Computed values

* iodine pentafluoride (#107): r2SCAN meta-GGA (remark: or more) highest hole effective mass in any crystal direction 50 m_0
* Pb2CdTeO6 (R-3): r2SCAN+rVV10 highest hole effective mass in any crystal direction 1.61 m_0, separation ΔE between the top valence band and the next lower band at the hole band edge 0.27 eV, closest approach in energy of the next band to the lowest conduction band in the vicinity of the CBM 3.07 eV, minimum energy spacing between the highest and second-highest valence bands near the band edge 0.00 eV
* InGeAsO$_{6}$ (#149): r2SCAN+rVV10 highest hole effective mass in any crystal direction 12.84 m_0, separation ΔE between the top valence band and the next lower band at the hole band edge 0.30 eV, closest approach in energy of the next band to the lowest conduction band in the vicinity of the CBM 3.96 eV, minimum energy spacing between the highest and second-highest valence bands near the band edge 0.04 eV
* BiICl2 (P21/m): r2SCAN meta-GGA highest hole effective mass in any crystal direction 21.92 m_0, separation ΔE between the top valence band and the next lower band at the hole band edge 0.04 eV, closest approach in energy of the next band to the lowest conduction band in the vicinity of the CBM 1.17 eV, minimum energy spacing between the highest and second-highest valence bands near the band edge 0.01 eV
* HgCd$_{2}$F$_{6}$ (#139): r2SCAN+rVV10 (remark: or more) highest hole effective mass in any crystal direction 50 m_0
* indium oxybromide (#59): r2SCAN meta-GGA highest hole effective mass in any crystal direction 5.12 m_0, separation ΔE between the top valence band and the next lower band at the hole band edge 0.15 eV, closest approach in energy of the next band to the lowest conduction band in the vicinity of the CBM 2.44 eV, minimum energy spacing between the highest and second-highest valence bands near the band edge 0.00 eV
* PbCu2GeS4 (P3121): r2SCAN+rVV10 highest hole effective mass in any crystal direction 8.10 m_0, separation ΔE between the top valence band and the next lower band at the hole band edge 0.10 eV, closest approach in energy of the next band to the lowest conduction band in the vicinity of the CBM 0.00 eV, minimum energy spacing between the highest and second-highest valence bands near the band edge 0.00 eV, abs(E$_{c}$↑ − E$_{c}$↓) 0.00 eV, abs(E$_{v}$↑ − E$_{v}$↓) 0.00 eV
* CdThTeO6 (P312): r2SCAN+rVV10 highest hole effective mass in any crystal direction 4.74 m_0, separation ΔE between the top valence band and the next lower band at the hole band edge 0.12 eV, closest approach in energy of the next band to the lowest conduction band in the vicinity of the CBM 2.02 eV, minimum energy spacing between the highest and second-highest valence bands near the band edge 0.00 eV